When an O atom (bonded to 1 In, 1 Ga and 1 Zn; 2.28 Å from the defect) at an O vacancy holding two H (charge +2; as one H on metal and a hydroxyl; the missing O was bonded to 2 Ga and 1 Zn; nearest metals Ga at 1.8 Å, Zn at 1.9 Å, Ga at 2.4 Å, In at 2.8 Å and Zn at 3.6 Å) in a-InGaZnO₄ cooled at a rate of 270 × 10¹² K/s is calculated with HSE06 on r²SCAN geometries (remark: such values missed their lab check; a learned potential made the glass; includes a lasting rearrangement of the glass), the ¹⁷O NMR quadrupolar coupling parameter C_Q is -4.91 MHz. When rock salt Al0.67Sc0.33N with B on 12.5% of the cation sites (stress-free, one quasi-random Al26Sc16B6N48 cell) is calculated with HSE06 on r²SCAN+rVV10 geometries (remark: this method missed its lab check), the computed E_gap (counting any defect levels) is 2.94 eV. We ran PBEsol ΔSCF on r²SCAN+rVV10 geometries on an N atom (in C2H6N; bonded to 2 C, and to Ti of the surface) of reacted Ta(NMe2)5 (split into C8H24N4Ta (on Si and Ti) and C2H6N (on Ti)) on bare TiSi₂ (001) substrate (C54 phase) (coverage = 0.64/nm2) (remark: not checked against measurements; the thin slab distorts; the surface is metastable, as it has a lower form; other products may be lower) and found that its N 1s core-level shift with respect to the mean of the nonequivalent N sites bound to 2 C and Ta in gaseous PDMAT after adding the adsorbate-free surface's work function is -1.34 eV. When the reaction OH* + HCOOH → O2CH* + H2O on methyl-terminated amorphous SiO₂ with residual OH (2.8 Si-CH₃ and 1.4 OH per nm²), a model of SiOCH (1.45 nm² supercell, gas pressure 10 Pa) is calculated with transition-state theory on HSE06-D3(BJ)//r²SCAN+rVV10 (remark: r2SCAN+rVV10 missed its lab check on sticking probabilities; one patch of a glass that a learned potential made; the saddle covers only part of the step; the slab may have a lower form), the Arrhenius activation energy of the surface reaction starting from the adsorbed state at 250 °C is 0.95 eV, the log10 of the rate constant from the adsorbed state in s⁻¹ at 250 °C is 2.2, the log10(k_rev/s⁻¹) at 250 °C is 6.2 and the log10 of the reaction probability per impingement at T = 250 °C is -8.0. When the decomposition of surface-bound MoF₆ to surface-bound MoF₅ and F on Mo(110) already carrying 7.1 F adatoms per nm² (lateral cell area: 1.12 nm²) is calculated with harmonic transition-state theory on rev-vdW-DF2 (remark: this method missed its lab check on clean surfaces' barriers; the layer rearranges into a higher form than its reference, and a lower one may exist; it may split as it lands; no saddle, as the path falls straight to the products; further bonds break past the saddle), the log10(k_rev/s⁻¹) at 300 °C, per site at unit coverages is -1.8. We ran r2SCAN on Ir in #225 (under hydrostatic tension) and found that its d(Ir–Ir) of the most stretched bond at a mean linear strain of 0% is 2.718 angstrom, its d(Ir–Ir) of the most stretched bond at a mean linear strain of 0.8% is 2.739 angstrom, its d(Ir–Ir) of the most stretched bond at a mean linear strain of 2% is 2.772 angstrom, its d(Ir–Ir) of the most stretched bond at a mean linear strain of 4% is 2.826 angstrom and its d(Ir–Ir) of the most stretched bond at a mean linear strain of 6% is 2.881 angstrom. We ran r2SCAN on an O atom (bonded to 3 Ga; 3.03 Å from the defect) at an O vacancy (charge 0; the missing O was bonded to 3 Ga; nearest metals Ga at 1.4 Å, Ga at 1.7 Å, Ga at 2.1 Å, Ga at 3.5 Å and Ga at 3.5 Å) in amorphous In-Ga-Zn oxide (In:Ga:Zn = 1:3:2) (remark: such values missed their lab check; a learned potential made the glass) and found that its ¹⁷O NMR quadrupolar coupling parameter C_Q is 3.83 MHz and its quadrupole asymmetry parameter η is 0.76. When TiN in #225 (pure shear stress on the (110) plane in the [001] direction) is calculated with PBEsol (remark: the same calculation in r2SCAN missed its lab check; in r2SCAN an instability sets in before the peak), the theoretical shear strength at the first true-stress peak is 61.1 GPa. We ran r²SCAN+rVV10//rev-vdW-DF2 on the splitting of AlH(CH₃)₂* into AlH(CH₃)* and CH₃* on the Al₃Ta(110) surface with aluminum as the outermost layer (remark: the same calculation in rev-vdW-DF2 missed its lab check) and found that its activation barrier relative to the adsorbed reactant is 0.54 eV and its transition-state energy relative to the gas-phase reactant is -1.41 eV. When an O atom (bonded to 3 W of the surface) of reacted NO (split into N (on W) and O (on W)) on adsorbate-free W(110) (coverage = 0.88/nm2) is calculated with r²SCAN ΔSCF on r²SCAN+rVV10 geometries (remark: its lab check passed, but had no case like this; other products may be lower), the O 1s core-level binding energy (CLBE, Fermi-level reference, aligned to one measured peak) is 530.57 eV. When a free-standing (111) film of 5 cation layers cut from rhombohedral (R3) HfO2 (indexed on a 5.1 × 5.1 × 5.1 Å cell, in-plane lattice relaxed, with areas as cut, bare, faces named by its polarization as cut) is calculated with PBEsol on r²SCAN+rVV10 geometries (remark: not checked against measurements), the energy of the parent bulk crystal relative to the bulk monoclinic (P21/c) phase is 192.5 meV per cation. We ran LDA on r²SCAN+rVV10 geometries on a free-standing (010) film of 6 cation layers cut from monoclinic (P21/c) Hf0.5Zr0.5O2 (Hf and Zr in alternate planes, with 2 HF taken up on each face per 27 Å² cell) (remark: not checked against measurements; sensitive to the arrangement of H) and found that its vacuum-level difference ΔE_vac between the two sides (absolute value) is 0.02 eV. We ran RPBE on Si in #227 (pure shear stress on the (111) plane in the [1̄1̄2] direction) and found that its true stress in shear at 21% strain is 11.4 GPa and its true stress in shear at 22.8% strain is 11.8 GPa. We ran harmonic transition-state theory on optB88-vdW//rev-vdW-DF2 on NHNH* → NHN* + H* on Ru(0001) (remark: the same calculation in rev-vdW-DF2 missed its lab check on barriers) and found that its log10 of the forward rate coefficient in s⁻¹ at 200 °C is 3.7, its log10 of the forward rate coefficient in s⁻¹ at 300 °C is 5.4, its log10 of the forward rate coefficient in s⁻¹ at 400 °C is 6.6, its log10(k_rev/s⁻¹) at 300 °C, per site at unit coverages is 2.7 and its log10 of the fraction of gas-phase collisions with the surface that lead to reaction at 300 °C is 0.0. When an O atom (bonded to 1 In and 2 Ga; 3.15 Å from the defect) at interstitial H (charge -1; as a hydroxyl; nearest metals In at 2.6 Å, In at 2.6 Å, In at 3.2 Å, Ga at 3.3 Å and Zn at 3.7 Å) in In-Ga-Zn oxide (amorphous, 3:1:1 metal atomic ratio) is calculated with r2SCAN (remark: such values missed their lab check; a learned potential made the glass; metals trap two of the electrons, and in HSE06 such forms are almost never as stable as charge +1), the ¹⁷O NMR quadrupolar coupling parameter C_Q is 4.63 MHz and the quadrupole asymmetry parameter η is 0.62. When NH₃ on Al-terminated Al₃Ti(110) is calculated with optB88-vdW//rev-vdW-DF2 (remark: the same calculation in rev-vdW-DF2 missed its lab check), the ΔE_ads (negative for stable adsorption) is -0.82 eV.